| Formula | Space group | Theory | a-axis length [Å] |
|---|---|---|---|
| technetium (Tc) | Fm-3m, no. 225 | DFT-PBE | 3.868 |